freestanding (111)-oriented monoclinic HfO₂ (P21/c) thin film with a thickness of 5 cation layers, biaxially strained by -3%, no adsorbates by r2SCAN+rVV10 (remark: not checked against measurements) → surface energy (mean of both faces, relative to the equally strained crystal) 1.64 J/m², energy relative to the bulk monoclinic (P21/c) phase without strain 540.2 meV per cation, energy of the equally strained crystal that it was cut from relative to the bulk monoclinic (P21/c) phase without strain 72.0 meV per cation, magnitude of the difference between its faces' vacuum levels 0.00 eV